{"compound": "W2TiMoSe8", "space_group": "Pmm2", "system": "Br substituting for Se (next to 1 Mo and 2 W), 1 in 16", "method": "r2SCAN+SOC", "remark": "doubtful: it includes the strain energy of another functional's geometry", "substitution energy [eV]": 0.9}
{"compound": "VCo3", "space_group": "Pm-3m", "system": "Rh substituting for Co, 1 in 24", "method": "HSE06", "substitution energy [eV]": -0.9}
{"compound": "CsNiF3", "space_group": "R3m", "system": "Mn substituting for Ni (site 1 of 2), 1 in 6", "method": "r2SCAN+rVV10", "remark": "doubtful: it includes the strain energy of another functional's geometry", "substitution energy [eV]": -1.7}
{"compound": "Y6NiSn2", "space_group": "P-62m, No. 189", "system": "Ge substitutional on Sn, site fraction 1/6", "method": "r2SCAN+SOC", "substitution energy [eV]": 0.1}
{"compound": "Pd", "space_group": "Fm-3m", "system": "W substituting for Pd, 1 in 27", "method": "optB88-vdW", "substitution energy [eV]": -1.4}
{"compound": "Sr4PtAg", "space_group": "P4/mmm, No. 123", "system": "Cd substitutional on Ag, site fraction 1/4", "method": "PET-OMat-S (machine-learned potential)", "substitution energy [eV]": 0.2}
{"compound": "VMo4GeSi2", "space_group": "C2/c, No. 15", "system": "Al substitutional on Ge, site fraction 1/4", "method": "BEEF-vdW", "remark": "doubtful: it includes the strain energy of another functional's geometry", "substitution energy [eV]": -0.5}
{"compound": "Fr3Cu3As2", "space_group": "R-3m, No. 166", "system": "S substitutional on As, site fraction 1/8", "method": "PBEsol", "remark": "doubtful", "substitution energy [eV]": -0.6}
{"compound": "SnSb3", "space_group": "Pmm2", "system": "Si substituting for Sb (next to 2 Sb and 4 Sn), 1 in 24", "method": "SCAN+rVV10", "remark": "doubtful: it includes the strain energy of another functional's geometry", "substitution energy [eV]": 1.6}
{"compound": "ScCuOS", "space_group": "R-3m, No. 166", "system": "N substitutional on O, site fraction 1/8", "method": "LDA", "remark": "doubtful: it includes the strain energy of another functional's geometry", "substitution energy [eV]": 3.7}
{"compound": "MnRu4Ge3", "space_group": "I4/mmm, No. 139", "system": "Sb substitutional on Ge (14-fold site), site fraction 1/12", "method": "PBEsol", "substitution energy [eV]": 1.2}
{"compound": "Na2CoS2", "space_group": "Ibam, No. 72", "system": "Sb substitutional on S, site fraction 1/12", "method": "HSE06", "remark": "doubtful: it includes the strain energy of another functional's geometry", "substitution energy [eV]": 3.9}
{"compound": "MgPb2Sn2S5", "space_group": "R3m, No. 160", "system": "As substitutional on S (site 3 of 5), site fraction 1/15", "method": "PBEsol", "substitution energy [eV]": 1.6}
{"compound": "Ba3In2Ge4", "space_group": "C2/m, No. 12", "system": "Ga substitutional on Ge (next to 3 In), site fraction 1/12", "method": "r2SCAN", "substitution energy [eV]": 0.4}
{"compound": "Mg6ZnIn2", "space_group": "P-62m, No. 189", "system": "Al substitutional on Mg (12-fold site), site fraction 1/18", "method": "HSE06", "remark": "doubtful: it includes the strain energy of another functional's geometry", "substitution energy [eV]": 0.2}
{"compound": "HgGa4As4Se", "space_group": "R3m, No. 160", "system": "Br substitutional on Se, site fraction 1/4", "method": "r2SCAN", "remark": "doubtful", "substitution energy [eV]": 0.3}
{"compound": "AgZnGaS3", "space_group": "Cm, No. 8", "system": "Se substitutional on S (next to 1 Ag, 1 Ga and 2 Zn), site fraction 1/18", "method": "HSE06", "substitution energy [eV]": 0.2}
{"compound": "HfP2S6", "space_group": "Fdd2", "system": "Sn substituting for P, 1 in 8", "method": "PET-MAD-S 1.6 (machine-learned potential)", "substitution energy [eV]": 1.1}
{"compound": "high-temperature Ru2Ge3", "system": "Ti substitutional on Ru (site 1 of 3), site fraction 1/16", "method": "r2SCAN", "substitution energy [eV]": 1.3}
{"compound": "In2NP", "space_group": "Cm, No. 8", "system": "O substitutional on P (site 3 of 3), site fraction 1/9", "method": "HSE06", "substitution energy [eV]": -1.7}
{"compound": "rock-salt cadmium(II) sulfide", "space_group": "Fm-3m, No. 225", "system": "Ru substitutional on Cd, site fraction 1/27", "method": "PBEsol", "remark": "doubtful", "substitution energy [eV]": 1.0}
{"compound": "In3Bi3S8", "space_group": "R-3m", "system": "Cd substituting for In (6-fold site), 1 in 6", "method": "PET-OMAD-S (machine-learned potential)", "substitution energy [eV]": -0.2}
{"compound": "HfSn3S5Se3", "space_group": "Cm, No. 8", "system": "Br substitutional on Se (site 2 of 3), site fraction 1/6", "method": "r2SCAN", "substitution energy [eV]": -0.4}
{"compound": "AlTaC2", "space_group": "P3m1, No. 156", "system": "Ge substitutional on Al, site fraction 1/9", "method": "MACE-MPA-0 (machine-learned potential)", "remark": "doubtful", "substitution energy [eV]": 1.6}